Computed values

Q: What does r2SCAN give for an O atom (bonded to 1 In and 4 Zn; 2.69 Å from the defect) at an O vacancy (charge +2; the missing O was bonded to 1 In, 1 Ga and 1 Zn; nearest metals Ga at 2.2 Å, In at 2.3 Å, Zn at 2.3 Å, Zn at 2.7 Å and Zn at 3.2 Å) in a-InGaZnO₄ model prepared by cooling at 3 K/ps (remark: such values missed their lab check; a learned potential made the glass; the sign means little, as η is near 1)?
A: The oxygen-17 quadrupolar coupling C_Q is -2.85 MHz and the quadrupole asymmetry parameter η is 0.93.